Calculated properties

GaCo$_{3}$Fe$_{2}$ (space group P2/m)
functional: r²SCAN
DOS within ~0.4 eV of E$_{F}$: 0.333 states/eV per atom
DOS spin polarization near E$_{F}$: 1.60 %
largest single-site spin moment (m$_{max}$): 2.971 μ_B

AlIrFeMn (space group R3m), substitutional platinum impurity at the iron site (PtFe), 1 in every 8 substituted
functional: r²SCAN
DOS within ~0.4 eV of E$_{F}$: 0.621 states/eV per atom
DOS spin polarization near E$_{F}$: -16.03 %
total spin moment m$_{s}$ of the cell: 11.59 μ_B
largest single-site spin moment (m$_{max}$): 3.573 μ_B